DFT results

With PBEsol on HSE06 geometries, we obtain for the Ca_Hf–N_O center in baddeleyite-type HfO2 (charge -2, spin 1/2, on the O site with 4 Hf at a mean 2.20 Å, about C1 symmetry, nucleus: Hf with 6 O at 2.08 to 2.24 Å and 1 N at 2.19 Å, 2.19 Å from the atom with the most spin) (remark: the isotropic part lacks core polarization) an isotropic hyperfine coupling constant of ¹⁷⁷Hf of -17.8 MHz and a ¹⁷⁷Hf anisotropic hyperfine parameter b (A∥ = a + 2b) of -0.73 MHz.

With r2SCAN on HSE06 geometries, we obtain for the Al_Hf–F_O center in HfO4Zr (space group Pc) (polar orthorhombic phase, Hf and Zr in alternate (001) planes, charge -1, spin 1/2, on the O site with 2 Hf and 1 Zr at a mean 2.11 Å, about C1 symmetry, nucleus: Hf with 7 O at 2.06 to 2.33 Å, 3.26 Å from the atom with the most spin) (remark: hardly checked against measurements for such a metal; the isotropic part lacks core polarization) an isotropic hyperfine coupling constant of ¹⁷⁷Hf of -14.2 MHz and a ¹⁷⁷Hf anisotropic hyperfine parameter b (A∥ = a + 2b) of 1.82 MHz.